LDA run on CuCoAgIr [P3m1] finished: E_form = 0.2 eV atom⁻¹
AM05 run on GaCoMoC [P-3m1] (remark: doubtful: it includes the strain energy of another functional's geometry) finished: E_form = -0.1 eV atom⁻¹
GGA-PBEsol run on SnMgLi2Te4 [I-4] finished: E_form = -0.6 eV atom⁻¹
LDA run on Al2CoFe [P4/mmm] (remark: doubtful: it includes the strain energy of another functional's geometry) finished: E_form = -0.6 eV atom⁻¹
GGA-PBEsol run on Ba2OPo [P4/nmm] finished: E_form = -2.2 eV atom⁻¹
BEEF-vdW run on CsSnH [P21/m] finished: E_form = -0.2 eV atom⁻¹
r2SCAN-L run on AgNi3Ir4 [P-4m2] (remark: doubtful: it includes the strain energy of another functional's geometry) finished: E_form = 0.2 eV atom⁻¹
PET-MAD-S 1.6 (machine-learned potential) run on Cd2Hg4S3Se3 [Cm] finished: E_form = -0.4 eV atom⁻¹
AM05 run on Pt6CoSi7 [P4/mmm] (remark: doubtful: it includes the strain energy of another functional's geometry) finished: E_form = -0.4 eV atom⁻¹
r²SCAN run on WCoP2 [P63/mmc] finished: E_form = -0.5 eV atom⁻¹
LDA run on Pt2TaLi [P4/mmm] finished: E_form = -0.6 eV atom⁻¹
RPA@r2SCAN run on IrYP [P-6m2] finished: E_form = -1.2 eV atom⁻¹
MACE-MPA-0 (machine-learned potential) run on Cr2B3 [Cmcm] finished: E_form = -0.4 eV atom⁻¹
HSE run on Cd2Al3GaTe8 [C2] finished: E_form = -0.6 eV atom⁻¹
r2SCAN+rVV10 run on PbHgSe2 [P-4m2] finished: E_form = -0.3 eV atom⁻¹
GGA-PBEsol run on Hf2NaN3 [P-3m1] finished: E_form = -1.6 eV atom⁻¹
WC run on ZnSnMg2Se4 [C2/m] finished: E_form = -0.9 eV atom⁻¹
r2SCAN+rVV10 run on TiCrCl5 [Immm] (remark: doubtful: it includes the strain energy of another functional's geometry) finished: E_form = -1.6 eV atom⁻¹
GGA-PBEsol run on Ag3Mn [P4/mmm] finished: E_form = 0.2 eV atom⁻¹
r²SCAN run on Ti3VMo4Pd4 [P-1] finished: E_form = -0.4 eV atom⁻¹
r2SCAN+D3(BJ) run on GeBiTe3 [P-31m] finished: E_form = -0.2 eV atom⁻¹
HSE run on Ti4Ga2Sn5Ge [Cm] (remark: doubtful: it includes the strain energy of another functional's geometry) finished: E_form = -0.2 eV atom⁻¹
LDA run on Cu4IrTa [F-43m] finished: E_form = -0.2 eV atom⁻¹
r2SCAN+SOC run on TlRh7 [Fm-3m] finished: E_form = 0.1 eV atom⁻¹